Calculated properties

Compound  System  Method  Shortest Pb–I interatomic distance [Å]  Angle between two Pb–I bonds [deg]
gaseous PbI2⁺  doublet, rearranged, cation of: lead diiodide  ωB97X-D3(BJ)  2.793  69